- BN (space group F-43m), carbon replacing nitrogen paired with oxygen replacing nitrogen, charge 0, atom: B with 1 C at 1.52 Å, 2 N at 1.54 Å and 1 O at 1.74 Å, 1.5 Å from the defect: r²SCAN ΔSCF (remark: such values missed their lab check, which had only other elements) B 1s binding energy shift with respect to the pristine bulk -0.42 eV, B 1s initial-state CLS vs. defect-free bulk -0.39 eV, screening contribution to the B 1s binding-energy shift with respect to the pristine crystal -0.03 eV
- hydroxylated monoclinic HfO2(-111), with 2.3 terminal OH and 2.3 bridging OH per nm², B atom (bonded to 4 H and B; one of 2 alike) of intact adsorbed B2H6, coverage 0.76 per nm²: PBEsol ΔSCF on r²SCAN+rVV10 geometries (remark: not checked against measurements; at best metastable, as a reacted form is lower) B 1s CLS vs. the B site with 4 H and one B as bonded neighbors in gas-phase B2H6 -1.36 eV
- OH-terminated α-cristobalite SiO2(101) bearing 4.9 single Si–OH groups per square nanometer, B atom (in BCl3HHfO2; bonded to 2 O, and to O of the surface) of the adsorbed product of the step B-O-H* + HfCl4 → B-O-HfCl3* + HCl (earlier: BCl3 binds at O-H and loses Cl as HCl, then H2O replaces the grafted group's Cl with OH, releasing HCl (twice)), adsorbed at an areal density of 0.61/nm²: PBEsol ΔSCF on r²SCAN+rVV10 geometries (remark: not checked against measurements; the product may have lower forms) ΔE_B(B 1s) relative to B bound to 3 Cl in BCl3(g) -1.22 eV
- Si(100)-(2×1), with one H on each dimer atom, B atom (in BCl2; bonded to 2 Cl, and to Si of the surface) of the adsorbed product of the step Si-H* + BCl3 → Si-BCl2* + HCl, coverage 0.85 per nm²: HSE06 ΔSCF on r²SCAN+rVV10 geometries (remark: not checked against measurements; the product may have lower forms; less sure, as electrons probably drifted into a level that the hole pulls down) ΔE_B(B 1s) relative to B bound to 3 Cl in BCl3(g) -4.01 eV
- clean surface of InGaZnO4 in the amorphous phase, B atom (in a molecule with no bond to the surface; bonded to 4 H and B; one of 2 alike) of intact adsorbed B2H6, adsorbed at an areal density of 0.86/nm²: r²SCAN ΔSCF on r²SCAN+rVV10 geometries (remark: not checked against measurements; one small patch, and a learned potential made the glass; at best metastable, as a reacted form is lower) B 1s CLS vs. the B site with 4 H and one B as bonded neighbors in gas-phase B2H6 -0.39 eV, B 1s chemical shift in the initial-state approximation, referenced to boron bonded to 4 H and one B in the free B2H6 molecule 1.06 eV, relaxation contribution to the B 1s chemical shift, referenced to boron bonded to 4 H and one B in the free B2H6 molecule -1.45 eV
- 4H-SiC (space group P63mc), B on Si's site next to a vacancy of C, 4H polytype, charge +1, on the C site with 4 Si at 1.88 to 1.90 Å and the Si site with 4 C at 1.89 to 1.90 Å, atom: B with 3 C at 1.64 Å, part of the defect: r²SCAN ΔSCF (remark: such values missed their lab check, which had only other elements) B 1s core-level binding energy shift relative to substitutional B on the Si site in charge state -1 1.25 eV, initial-state contribution to the B 1s core-level shift relative to substitutional B on the Si site in charge state -1 1.21 eV, final-state component of the B 1s CLS (vs. B_Si with q = -1) 0.04 eV